Simulation summary

crystal; system; theory; remark; harmonic band position averaged over modes with intensities as weights [cm⁻¹]; harmonic wavenumber after deuteration (H → D) [cm⁻¹]
hydroxylated α-cristobalite SiO2(101) (single silanols, 4.9 OH/nm²); "band of the Si-O stretch of OH bonded to Si (mixed with the bend of OH bonded to Si; motion of the slab's own bonds; 6 modes per cell) at the reacting site before the step O-H* + HfCp2Me2 → O-Hf(C5H5)2Me* + CH4, cell covering 1.6 square nanometres"; r²SCAN+rVV10; such values missed their lab check in r2SCAN+rVV10; 916; 880